Calculated properties

We ran HSE06 on ordered Mg₀.₅Cd₀.₅Se₀.₅S₀.₅ (space group R3m) and found that its calculated energy band gap is 2.34 eV. We ran r2SCAN on Y₃MgGa (space group Cmcm) and found that its calculated energy band gap is 0.00 eV. When Fr₃K₂AgSb₂ (space group R3̄m) is calculated with HSE06, the calculated energy band gap is 1.37 eV. When Hf₂VPtN (space group P4/mmm) is calculated with r2SCAN, the calculated energy band gap is 0.00 eV. We ran HSE06 on BaLa₂Te₄ (space group Cmcm) and found that its calculated energy band gap is 1.30 eV. We ran HSE06 on rhodonite (CaMn₄Si₅O₁₅) and found that its calculated energy band gap is 4.35 eV. When Na₄UMo₄O₁₆ (space group I4₁/a) is calculated with r2SCAN+U, the calculated energy band gap is 1.68 eV. We ran r2SCAN on YMg2PaS6 (space group R3) and found that its calculated energy band gap is 2.16 eV.